transition state for the gas-phase abstraction reaction MoO2Cl2 + GeH3 → MoO2Cl + GeH3Cl, on the doublet surface by ωB97X-D3(BJ) → imaginary frequency magnitude 102 cm-1, d(Mo–Ge) of the additional bond between the reactants 2.80 Å, Mayer bond index of the additional Mo–Ge bond joining the two reactants 0.45, net charge of the first reactant fragment from Hirshfeld population analysis -0.24 e, spin density summed over the first reactant's atoms 0.76
reaction Al(CH3CH(CH2)CH3)3* → Al(CH3CH(CH2)CH3)2* + CH3CH(CH2)CH3* on Al-terminated RuAl(100) precovered with 1.2 dmbd per nm², 1.61 nm² cell, dmbd: 2,3-dimethylbutadiene by harmonic transition-state theory on optB88-vdW//rev-vdW-DF2 (remark: the same calculation in rev-vdW-DF2 missed its lab check on clean surfaces' barriers; may be too fast, as any rise to the separated fragments isn't counted) → log10 of the forward rate constant in s⁻¹ at 200 °C -2.2, log10 of the forward rate constant in s⁻¹ at 300 °C 0.1, log10 of the forward rate constant in s⁻¹ at 400 °C 1.7